DFT results

DFT-HSE06 run on Ga3AlP4 (space group P-43m), Li on Al's site, an ordered alloy finished: distance from the Li atom to its nearest neighbour, Ga (charge +4) = 2.46 Å, displacement of the Li atom from the lattice site (charge +4) = 2.43 Å, distance from the Li atom to its nearest neighbour, P (charge 0) = 2.35 Å, displacement of the Li atom from the lattice site (charge 0) = 0.05 Å, distance from the Li atom to its nearest neighbour, P (charge -1) = 2.32 Å, displacement of the Li atom from the lattice site (charge -1) = 0.06 Å